Calculated properties

[revTPSS] Al4Pd3AgCa2 [P-4m2, no. 115] (remark: doubtful: it includes the strain energy of another functional's geometry): E_form = -0.56 eV atom⁻¹
[PET-OMat-S (machine-learned potential)] Ni6CoW [P4/mmm, no. 123]: E_form = 0.01 eV atom⁻¹
[SevenNet-l3i5 (machine-learned potential)] Na2Li2RhO4 [C2/m]: E_form = -1.40 eV atom⁻¹
[BEEF-vdW] Ti3Ni3PtSb4 [Cm] (remark: doubtful: it includes the strain energy of another functional's geometry): E_form = -0.54 eV atom⁻¹
[MACE-MPA-0 (machine-learned potential)] PtBaTeO6 [P312, no. 149]: E_form = -1.59 eV atom⁻¹
[PBEsol] Sc4Sb3Se [Cmmm, no. 65]: E_form = -1.15 eV atom⁻¹
[MS-PBEl] CsMnOsO6 [P-31m] (remark: doubtful: it includes the strain energy of another functional's geometry): E_form = -1.16 eV atom⁻¹
[MACE-MPA-0 (machine-learned potential)] NbPbSrNaO6 [F-43m, no. 216]: E_form = -2.18 eV atom⁻¹
[r2SCAN] InScCu2S4 [P222_1, no. 17]: E_form = -1.00 eV atom⁻¹
[optB88-vdW] Rh4SrP3 [P4/mmm, no. 123] (remark: doubtful: it includes the strain energy of another functional's geometry): E_form = -0.84 eV atom⁻¹
[AM05] Ag4HfSc3 [I4/mmm, no. 139], I4/mmm order with 42% unlike pairs (remark: doubtful: it includes the strain energy of another functional's geometry): E_form = -0.18 eV atom⁻¹
[r2SCAN] Hg7S2Se2Te3 [R3m, no. 160]: E_form = -0.18 eV atom⁻¹